We ran r2SCAN meta-GGA on a dilute Se solute in Ti₅MgN₆ in C2/m, no. 12 and found that its ΔH_sol(Se on N site) is 2.51 eV, its E_sol(Se_N) at the solubility limit is 5.46 eV and its Se_N defect relaxation volume ΔV_rel is 15.8 Å3.